DFT results

silicon (100) surface in the 2×1 reconstruction with one hydrogen atom bonded to each dimer atom, surface Si atom (bonded to H and 2 Si, and to Zn of the adsorbate; 0.1 Å above the adsorbate-free surface's top heavy atom) beside reacted ZnMe2 (split into CH3Zn (on Si) and CH3 (on Si)), at a coverage of 0.85/nm² / r2SCAN ΔSCF on r2SCAN+rVV10 geometries (remark: its lab check passed, but had no case like this; other products may be lower) / Si 2p3/2 binding energy (referenced to the vacuum level of the adsorbate-free surface, calibrated to one measured line): 103.82 eV / Si 2p3/2 binding energy shift relative to the substrate peak: -0.02 eV / initial-state component of the Si 2p3/2 binding energy shift with respect to the substrate line: -0.30 eV / final-state contribution to the Si 2p3/2 core-level shift relative to the substrate peak: 0.28 eV